DFT results

With r2SCAN+rVV10, we obtain for an F atom (bonded to C; one of 4 alike) of intact adsorbed hexafluorobutadiene on pristine TiN(100) (coverage = 0.86/nm2) (remark: partly dissociated, with a bond stretched by over 18%; at best metastable, as a reacted form is lower) a bond distance R(F–C) of 1.37 Å and a vertical distance above the highest heavy atom of the adsorbate-free surface of 2.6 Å.

Calculations on the reaction Sc* + PMe3(g) → Sc(PMe3)* at a top Sc atom (originally bonded to 5 F) on fivefold site of ScF3(100) (simulation cell with a 1.62 nm² cross-section parallel to the surface) with rev-vdW-DF2//r2SCAN+rVV10 (remark: not checked against measurements) yield a reaction energy for uptake of the ligand of -1.50 eV.

Calculations on Pt3/MoS2 monolayer, freestanding, with 1 in 16 top S atoms vacant (lowest-energy geometry found, no chemical reaction with the support) with PBEsol (remark: the same calculation in r2SCAN+rVV10 missed its lab check; the program warned about an electronic state) yield an Eb = (E_slab + n E_atom − E_cluster/slab)/n of 5.10 eV.

With r2SCAN-D4/SMD//B3LYP-D4 with no outer waters, we obtain for the aqueous conversion of [MoO2(C6H5O2)(OH)(H2O)] (distorted octahedral, singlet, ligand bound by 1 phenolic O and 1 phenolic OH, protonated at coordinated phenolic O) to [MoO2(C6H5O2)(OH)] (trigonal bipyramidal, singlet, ligand bound by 1 phenolic O and 1 phenolic OH, protonated at coordinated phenolic O) (balanced by liquid water; ligand, in any protonation state: catecholate) (remark: not checked against measurements) a standard Gibbs free energy change at 25 °C of 7.6 kJ mol⁻¹.

With r2SCAN, we obtain for an O atom (bonded to 2 In, 1 Ga and 1 Zn; 2.44 Å from the defect) at interstitial H (charge -1; as H on metal; nearest metals Zn at 1.8 Å, In at 2.0 Å, In at 2.1 Å, Zn at 3.2 Å and In at 3.3 Å) in amorphous oxide with a metal composition of In:Ga:Zn = 10:1:1 (remark: not checked against measurements; a learned potential made the glass; usually not the lowest form at this charge; without the cell's charged background, about 0.2 eV higher per unit of positive charge; with the core hole its sign may differ) an initial-state ΔBE(O 1s) vs. the O mean in the defect-free film of 0.08 eV and an O 1s binding energy shift without final-state effects, relative to the same atom in the absence of the defect of -0.24 eV.

With ωB97M-V/SMD//B3LYP-D4 with no outer waters, we obtain for the water-solvated [CoF3(H2O)3] complex (singlet state, octahedral geometry) an E(HOMO) of -11.279 eV, a lowest unoccupied molecular orbital (LUMO) energy (state may be diffuse) of -0.170 eV, a Gibbs energy of solvation in a continuum solvent of -152.5 kJ mol⁻¹ and a dipole moment of 5.68 D.

With r2SCAN + Boltzmann transport with a constant mean free path, we obtain for MoB (molybdenum monoboride) in I4_1/amd (at the r2SCAN equilibrium geometry) (remark: not checked against measurements) a relative resistivity change in a transverse magnetic field (orbital effect, averaged over three axes, B times mean free path of 100 T nm) of 1.2 %, a relative resistivity change in a transverse magnetic field (orbital effect, averaged over three axes, B times mean free path of 1000 T nm) of 38 %, a longitudinal orbital MR (three-axis average, field × mean free path = 100 T nm) of 0.64 % and a longitudinal orbital MR (three-axis average, field × mean free path = 1000 T nm) of 17 %.

With r2SCAN, we obtain for WC-type molybdenum monocarbide (at the r2SCAN equilibrium geometry) an areal ballistic conductance for transport normal to the (0001) plane of 0.337 ×10¹⁵ S/m², an areal ballistic conductance for transport normal to the (10-10) plane of 0.437 ×10¹⁵ S/m², an areal ballistic conductance for transport normal to the (11-20) plane of 0.440 ×10¹⁵ S/m² and an areal ballistic conductance for transport normal to the (10-11) plane of 0.441 ×10¹⁵ S/m².